First-principles data

yttrium indium aluminum nitride (YInAl2N4) (space group I-4), +4.5% biaxial strain in the (001) plane, other dimensions held by HSE06 => calculated E_g 2.51 eV
YTi2N3 (space group I4/mmm), at 4.5 GPa by r2SCAN => relative change in volume ΔV/V_0 -1.954 %
Mg-Ni-Cu compound MgNi2Cu3 (space group P6/mmm) by HSE12s (remark: without LO-TO splitting) => highest-frequency Γ mode without LO–TO splitting 334 1/cm
SrZrO2Se (space group P4mm) by PBEsol => mean atomic volume 19.0 A^3/atom
strontium lanthanum silver germanide (SrLaAgGe) (space group F-43m) by HSE06 => minimum optical phonon frequency ω_min at the Γ point (imaginary modes negative) 74.94 1/cm
8H-SiC, at 7.5 GPa by HSE06 => calculated smallest direct gap 3.885 eV; vs measured: SiC (3C, F-43m) at ambient pressure: smallest direct gap 5.8 eV (X5v-X1c critical point transition, assigned with band calculation, reflectivity)
iron tungsten boride (FeWB4) (space group Immm) by PBEsol => crystal density 9.559 g/cm³, average nearest-neighbor distance ⟨d_NN⟩ 1.932 angstrom, length of lattice vector a 2.978 angstrom, b 5.301 angstrom, unit cell dimension c 6.227 angstrom, average nearest-neighbor distance at the 12-coordinate Fe site 2.331 angstrom
GaAl3N2P2 (space group Pm), +1.5% uniaxial strain along [001] by r2SCAN => E_strained − E_unstrained 1.908 meV atom⁻¹, uniaxial stress σ (positive in tension) 2.797 GPa
BaNiGa (space group P-6m2) by LDA => N(E) within ~0.2 eV of E_F 0.930 states/eV per atom, Fermi-surface average of v_F 3.623 10⁵ m/s
CdHfN2 (space group P3m1) by SCAN+rVV10 => electron band mass 0.23 mₑ
strontium niobium oxide (SrNb2O6) (space group C2/m) by r2SCAN+D3(BJ)-ATM => highest phonon frequency at q = 0 for the cell used in the calculation 860.5 1/cm
In4N3P (space group P3m1) by r2SCAN => mean atomic volume 17.8 A^3/atom